rev-vdW-DF2 on r2SCAN+rVV10 geometries run on SiO2 (amorphous), one CO2 molecule, at one cell's limiting aperture, a ring window of 9 Si and 9 O atoms, centered 2.19 Å from the closest atom of the undeformed glass, nearest contact C–O 2.53 Å (remark: not checked against measurements; a learned potential made the glass) finished: permeation energy barrier ΔE_perm (top of the easiest pathway through the glass, with the free gas as zero) = 0.91 eV, activation energy for diffusion, from the most stable site to the top of the easiest path through the glass = 1.39 eV